DFT results

When L1₂-ordered AgPd3(111) (9.0 Å thick) is calculated with hybrid DFT (HSE06), the calculated band gap is 0.00 eV.
We ran hybrid DFT (HSE06) on the (010) surface of SnHgS2 (P-1) (10.4 Å film) and found that its density of states within about 0.2 eV of the Fermi energy is 0.322 states/eV per atom.
When the point defect Hf_Y (next to 3 Si and 3 Te) in Y8Si3PTe4 (R-3m) (1/16 substitution) is calculated with DFT (r2SCAN), the energy of substitution is 1.37 eV.
We ran mBEEF on Sn substituting for Bi in SrAgBiSe3 (P21/m) (1 in 4) (remark: doubtful: it includes the strain energy of another functional's geometry) and found that its energy of substitution is 0.42 eV.
We ran hybrid DFT (HSE06) on the point defect Sn_Ga in GaAu3Mg4 (P4/mmm) (1/4 substitution) (remark: doubtful) and found that its density of states within about 0.4 eV of the Fermi energy is 0.243 states/eV per atom.
We ran r2SCAN+D4 on the neutral point defect v_In in InBa3Se4Cl (I4/mcm) (periodic cell with 36 atoms) and found that its calculated maximum bandgap in the neighbourhood of the Fermi energy is 0.860 eV and its calculated energy separation between the highest filled and lowest empty states is 0.860 eV.
We ran hybrid DFT (HSE06) on AlIn4N5(100) (I-4m2) (5.1 Å thick) and found that its avg. NN distance r_NN is 2.015 Å, its geometric slab thickness excluding atomic radii is 3.603 Å and its minimum nearest-neighbour distance is 1.851 Å.
We ran TASK on the point defect Co_Pt in 1T-platinum disulfide (P-3m1) (with 16.7% cobalt) and found that its calculated maximum bandgap in the neighbourhood of the Fermi energy is 0.473 eV and its calculated energy separation between the highest filled and lowest empty states is 0.000 eV. Experimentally, undoped PtS2 (P-3m1) has a band gap of 0.95 eV (layer-type structure).
When a sheet of Tl2ReBr6 (C2/m) (1 layer) is calculated with rVV10 (remark: not the ground state), the conduction-band effective mass is 0.88 m₀.
When the neutral point defect v_Zn (site 2 of 2) in Zn3Mg2S5 (Imm2) (periodic cell with 30 atoms) is calculated with r2SCAN+D3(BJ), the net magnetic moment of the simulation cell (spin only) is 2 μ_B and the highest spin moment of any atom is 0.318 μ_B.
When In2GeTe6(100) (C2/c) (12.4 Å thick) is calculated with N12-SX, the electron affinity χ is 4.24 eV.
When Ga2Hf(100) (Cmmm) (5.9 Å thick) is calculated with DFT (r2SCAN), the avg. NN distance r_NN is 2.760 Å, the geometric slab thickness excluding atomic radii is 4.366 Å and the minimum nearest-neighbour distance is 2.702 Å.
When the (100) surface plane of PbSnO3 (lead metastannate) (C2/m) (6.3 Å thick) is calculated with DFT (r2SCAN), the electron affinity χ is 3.86 eV.
We ran DFT (LDA) on the point defect Ge_Sn in SnTe (tin telluride) (Pnma) (1/16 substitution) (remark: doubtful: it includes the strain energy of another functional's geometry) and found that its energy of substitution is 0.45 eV.
When the neutral point defect v_Fr in AgFr2F6 (Fm-3m) (vs. pure elements, 36 atoms/cell) is calculated with PET-MAD-S 1.6 (machine-learned potential), the formation energy E_f is 7.43 eV.
When RuLa2Ca (C2/m) is calculated with PET-MAD-S 1.6 (machine-learned potential), the formation energy is -0.24 eV per atom.
When the neutral point defect C_i in PdPt9Hf2 (P4/mmm) (vs. pure elements, 24 atoms/cell) is calculated with PET-OMat-S (machine-learned potential), the formation energy E_f is 1.36 eV.
We ran PET-OMAD-S (machine-learned potential) on the point defect Al_B (site 3 of 4) in NiCo2FeB4 (Pm) (1/16 substitution) and found that its energy of substitution is 2.25 eV.
When the neutral point defect v_P in Fe4ThP12 (Im-3) (vs. pure elements, 34 atoms/cell) is calculated with DFT (PBEsol) (remark: doubtful), the formation energy E_f is 4.19 eV.
We ran DFT (LDA) on CoCaSi(100) (P4/nmm) (5.8 Å thick) (remark: doubtful: it includes the strain energy of another functional's geometry) and found that its surface energy per unit area is 1.42 J m-2.
When BiGa2Ni4ZrHf3Sb (C2) is calculated with PET-OMat-S (machine-learned potential), the transverse elastic wave velocity in the polycrystal is 2.676 km s⁻¹ and the Debye temperature from elastic constants is 335.6 K.
When AlGa2PSb2 (I-4m2) is calculated with hybrid DFT (HSE06), the calculated maximum bandgap in the neighbourhood of the Fermi energy is 1.140 eV and the calculated energy separation between the highest filled and lowest empty states is 1.140 eV.
When the point defect Ir_Pd in NiPdMgO4 (Imma) (1/4 substitution) is calculated with DFT (r2SCAN), the density of states within about 0.4 eV of the Fermi energy is 0.204 states/eV per atom, the degree of spin polarisation around E_F is 45.96 %, the net magnetic moment of the simulation cell (spin only) is 6.9 μ_B and the highest spin moment of any atom is 1.614 μ_B.
When CrPt2Ni (P4/mmm) is calculated with v2-sregTM, the density of states within about 0.4 eV of the Fermi energy is 1.077 states/eV per atom, the degree of spin polarisation around E_F is 34.85 % and the highest spin moment of any atom is 2.754 μ_B.
When Cu2NiSb4 (C2/m) is calculated with DFT (PBEsol), the calculated band gap is 0.00 eV.
We ran hybrid DFT (HSE06) on CoTi2(101) (I4/mmm) (11.3 Å thick) (remark: doubtful) and found that its workfunction is 3.01 eV.
When InSc2Y3N6(100) (C2/m) (5.0 Å thick) is calculated with DFT (LDA) (remark: doubtful), the workfunction is 3.40 eV.
When the (110) surface of LaAuSn (F-43m) (4.9 Å film) is calculated with DFT (r2SCAN), the electron affinity χ is 2.94 eV.
We ran r2SCAN+D3(BJ) on Ga3In3SeTe5 (Cm) and found that its formation energy is -0.45 eV per atom.
When the point defect Cd_Al in AlNb4C3 MAX phase (with 16.7% cadmium) is calculated with TM, the density of states within about 0.4 eV of the Fermi energy is 0.273 states/eV per atom.
When Hf substituting for Te in TeO3 (R-3c) (1 in 8) is calculated with DFT (PBEsol), the net magnetic moment of the simulation cell (spin only) is 2 μ_B and the highest spin moment of any atom is 0.133 μ_B.
We ran DFT (PBEsol) on a neutral In vacancy (site 2 of 3) in In5Sn2Bi4 (P2/m) (33-atom cell, from the pure elements) (remark: doubtful) and found that its formation energy E_f is 0.25 eV.